DFT results

Crystal & Case & Functional & Remark & Site-projected s spin magnetisation (PAW sphere) [electrons] & p-orbital spin population in the atom's PAW sphere [electrons] & d contribution to the atomic spin moment inside the PAW sphere [electrons] \\
\hline
amorphous InGaZnO4 (cooled at 270 K/ps) & In atom (neighbours O at 2.05, 2.06, 2.12, 2.27 and 2.33 Å; nearest metal In at 3.28 Å; 6.58 Å from the defect) at an O vacancy holding one H (charge 0; as H on metal; the missing O was bonded to 2 In and 1 Zn; nearest metals In at 2.0 Å, Zn at 2.1 Å, In at 2.6 Å, Ga at 3.2 Å and Ga at 3.3 Å) & LAK on r2SCAN geometries & a learned potential made the glass; it may ionize in a larger cell; this form is never the stable one in HSE06 & 0.009 & 0.004 & 0.000 \\